1. Na₄SSe in R3̄m, rhombohedral: DFT (PBEsol) ΔH_f -1.05 eV/atom
2. RuZr₂Ge in P2₁/m, monoclinic, using the Zr₂CoGe cell parameters: HSEsol calculated E_g 0.00 eV
3. TiTa2Si6 in C222: PET-MAD-S 1.6 (machine-learned potential) atomic volume 14.1 A^3/atom
4. Cu₃YGe in P4mm, tetragonal: HSE06 hybrid DFT incompressibility 99 GPa